Computed values

Compound & Symmetry & System & Method & Remark & Result \\
\hline
BaAu$_3$Ga$_2$ & P6/mmm & neutral Ga vacancy, supercell of 36 atoms & DFT-r2SCAN & - & average outward displacement of the defect's nearest neighbors -0.069 Å; largest atomic shift in the host crystal 0.096 Å \\
AuCu$_2$Sn$_3$ & P-3m1 & neutral interstitial Au, 36-atom simulation cell, with respect to the elemental phases & optB88-vdW & doubtful: it includes the strain energy of another functional's geometry & defect formation energy 1.1 eV \\
TaAlB & C2/c & - & DFT-PBEsol & - & density of states N(E) averaged over approximately E$_F$ ± 0.4 eV 0.363 states/eV per atom \\
Si6CGe5 & P1 & neutral Si vacancy (site 2 of 3), 36-atom cell & DFT-r2SCAN & - & largest atomic shift in the host crystal 0.448 Å \\
Nb2MoSi2 & P4/mbm & neutral C interstitial, 30-atom cell & DFT-r2SCAN & - & density of states N(E) averaged over approximately E$_F$ ± 0.4 eV 0.620 states/eV per atom \\
V$_3$SiC & Cmcm & (110) surface plane, 8.6 Å thin film & DFT-HSE06 & - & density of states N(E) averaged over approximately E$_F$ ± 0.2 eV 0.422 states/eV per atom \\
Ag$_2$In$_2$GeO$_6$ & C2/m & (110) surface plane, 9.4 Å thin film & HISS & - & calculated E$_{gap}$ 2.6 eV \\
LiBaP & P6$_3$/mmc & neutral F in an interstitial position, supercell of 24 atoms & DFT-PBEsol & doubtful: the moment doesn't fit the electron count, so bands are partly filled on this k-mesh & total spin magnetic moment of the cell 0.764 μ_B; largest single-site spin moment (m$_{max}$) 0.090 μ_B \\
HfPd6Al & P4/mmm & neutral Pd vacancy (next to 2 Al, 2 Hf and 8 Pd), 32-atom cell, from the pure elements & optPBE-vdW & doubtful: it includes the strain energy of another functional's geometry & defect formation energy 1.5 eV \\
AuCu4 & I4/m & (110) surface, 16.5 Å film & HISS & - & work function φ 4.2 eV \\
VSi$_2$O$_6$ & C2/c & (001) surface plane, 5.0 Å thin film & HSE12s & - & calculated E$_{gap}$ 3.7 eV \\
WRh$_3$ & P6$_3$/mmc & substitutional Ag impurity at the Rh site, 1 in every 18 substituted & optB88-vdW & - & density of states N(E) averaged over approximately E$_F$ ± 0.4 eV 0.700 states/eV per atom \\
ordered In$_{0.4}$Al$_{0.6}$P & C2 & - & DFT-r2SCAN & - & calculated E$_{gap}$ 2.0 eV \\
Ba$_2$Au$_3$Sn$_4$As & P-4m2 & neutral As on the Sn site (site 3 of 3), supercell of 30 atoms & HSE03 & - & density of states N(E) averaged over approximately E$_F$ ± 0.4 eV 0.347 states/eV per atom \\
aluminium & P4$_1$32 & Ge at a substitutional site (site 1 of 2), 1 in every 40 substituted & DFT-r2SCAN & - & length of lattice vector a 6.905 Å; doped-site bond distance d$_{avg}$, averaged over the 12 nearest neighbours 2.847 Å; volumetric strain based on volume per atom 0.181 % \\
VWMoRu & F-43m & (110) surface plane, 10.8 Å thin film & DFT-HSE06 & - & density of states N(E) averaged over approximately E$_F$ ± 0.2 eV 0.565 states/eV per atom \\
tungsten diphosphide & C2/m & substitutional Ag impurity at the W site, 6.25% Ag doping & TM & - & density of states N(E) averaged over approximately E$_F$ ± 0.4 eV 0.345 states/eV per atom \\
Sc$_6$Ru$_5$Co & Immm & neutral Co on the Ru site (site 2 of 3), supercell of 24 atoms & DFT-PBEsol & - & density of states N(E) averaged over approximately E$_F$ ± 0.4 eV 0.886 states/eV per atom \\
Mg2Au3Bi & P4/mmm & - & OFR2 & - & calculated E$_{gap}$ 0.0 eV \\
Ga$_3$PAs$_2$ & C222$_1$ & neutral P on the As site (site 2 of 2), 24-atom simulation cell, with respect to the elemental phases & MACE-MPA-0+D3(BJ) (machine-learned potential) & - & defect formation energy -0.1 eV \\
HfSn$_3$Te$_4$ & I4mm & - & r2SCAN+rVV10 & - & V/N 31 Å^3/atom \\
Sc$_6$PdSi$_2$ & P-62m & - & MS1 & doubtful: it includes the strain energy of another functional's geometry & formation enthalpy -0.6 eV atom⁻¹ \\
C-type ytterbium pyrosilicate & - & substitutional N impurity at the O site (site 1 of 3), 14.3% N doping & DFT-r2SCAN & - & length of lattice vector a 6.873 Å; b-axis length 8.810 Å; cell length c 4.794 Å; doped-site bond distance d$_{avg}$, averaged over the 2 nearest neighbours 1.687 Å; volumetric strain based on volume per atom 1.105 % \\
Sc$_2$BiS & R-3m & (11-20) surface plane, 3.8 Å thin film & DFT-HSE06 & - & calculated E$_{gap}$ 0.0 eV \\
MnAg$_3$S$_4$ & I-42m & (100) surface plane, 5.6 Å thin film & PBEsol+DMFT & - & largest long-lived d-shell local moment in the paramagnetic state 2.153 μ_B; largest instantaneous d-shell magnetic moment 2.693 μ_B \\
ordered Hf$_{0.625}$Zr$_{0.375}$C & P3m1 & neutral Zr vacancy (site 2 of 3), supercell of 48 atoms & r2SCAN+SOC & - & density of states N(E) averaged over approximately E$_F$ ± 0.4 eV 0.240 states/eV per atom \\
Zr$_2$PtSi$_2$Ge & Pmn2$_1$ & (100) surface plane, 4.0 Å thin film & DFT-r2SCAN & - & work function φ 4.6 eV \\
Ta$_4$C$_2$SbAs & P-6m2 & (11-20) surface plane, 5.0 Å thin film & DFT-r2SCAN & - & work function φ 4.3 eV \\
KNa$_2$Sb & Fm-3m & (110) surface plane, 10.9 Å thin film & DFT-HSE06 & doubtful: it includes the strain energy of another functional's geometry & specific surface energy 0.4 J m-2 \\
NaSr$_4$B$_3$N$_6$ & Im-3m & - & PET-OMAD-S (machine-learned potential) & - & bulk modulus K 73 GPa \\
TiSi$_3$C$_4$ & Cm & (010) surface plane, 7.8 Å thin film & DFT-PBEsol & - & electron affinity 3.9 eV \\
β-Ti3Au & Pm-3n & Cu substituting for Ti, 1 in 24 & DFT-HSE06 & - & energy of substitution 1.2 eV \\